trigonal HfMnSb2 (No. 164), double counting: fixed, kelvin: 600 by r2SCAN+DMFT at 600 K with a fixed double counting, paramagnetic -> DMFT spectral gap in the paramagnetic state 0.0 eV, maximum persistent local magnetic moment along one axis in the paramagnetic state (DMFT) 3.59 Bohr magnetons, largest instantaneous local magnetic moment along one axis from DMFT 3.73 Bohr magnetons